Simulation summary

CuTi3S6 [R-3, No. 148] was studied in r2SCAN, where its resistivity × MFP, worst axis equals 75.4 ×10⁻¹⁶ Ω m². Mg2MnGa3 [Cmcm] was studied in r2SCAN, where its resistivity × MFP, worst axis equals 34.9 ×10⁻¹⁶ Ω m². Within r²SCAN+rVV10, Y6SiAs2Te3 [C2/m, No. 12] is found to have a resistivity × MFP, worst axis of 34.5 ×10⁻¹⁶ Ω m². Within r2SCAN, Y2PdZn4Ga3 [P-4m2, No. 115] is found to have a resistivity × MFP, worst axis of 15.4 ×10⁻¹⁶ Ω m². La2Ir2Si2B [C2/m] was studied in r2SCAN, where its resistivity × MFP, worst axis equals 58.9 ×10⁻¹⁶ Ω m². Within r2SCAN, SrIr12B6 [R-3m, No. 166] is found to have a resistivity × MFP, worst axis of 16.6 ×10⁻¹⁶ Ω m². Within r2SCAN, CaNbO3 [R3c, No. 161] is found to have a resistivity × MFP, worst axis of 15.1 ×10⁻¹⁶ Ω m² and a transport spin polarisation of 4 %. Within r2SCAN, Bi2Nb3S6 [P63/mcm] is found to have a resistivity × MFP, worst axis of 52.5 ×10⁻¹⁶ Ω m².